crystal & symmetry & system & functional & remark & result & experiment \\
\hline
trigonal Zr$_6$CO$_2$(10$\bar{1}$0) slab & P$\bar{3}$1m, No. 162 & slab thickness = 19.5 Å & r2SCAN+rVV10 & - & work function 3.2 eV & - \\
monoclinic Rb$_2$Si$_2$Se$_5$ & C2/c, No. 15 & - & r²SCAN & - & theoretical widest gap near the Fermi level 2.965 eV; theoretical gap between filled and empty levels 2.965 eV & - \\
trigonal La$_2$PbI$_2$ & P$\bar{3}$m1, No. 164 & - & rVV10 & without LO-TO splitting & top optical phonon 138 cm⁻¹ & - \\
monoclinic Pt$_2$Pd$_4$In & C2/m, No. 12 & - & GGA-PBEsol & - & volume 15 Å³ per atom & - \\
MnCoGe & P63/mmc & Mg substituting for Co, 1 in 12 & r²SCAN & doubtful & substitution energy 1.1 eV & - \\
monoclinic digallium triselenide & - & carbon replacing gallium (site 2 of 2), 1/12 substitution & GGA-PBEsol & - & theoretical widest gap near the Fermi level 0.407 eV; theoretical gap between filled and empty levels 0.407 eV & undoped Ga2Se3 (β, Cc): band gap 2.04 eV (77 K, indirect, electroabsorption) \\
Nb2CoRuAl & C2/c & - & r²SCAN & - & volume 15 Å³ per atom & - \\
tetragonal Hf$_3$Te$_2$ & I4/mmm, No. 139 & molybdenum replacing hafnium (13-fold site), 1/15 substitution & rev-vdW-DF2 & doubtful: it includes the strain energy of another functional's geometry & substitution energy 1.5 eV & - \\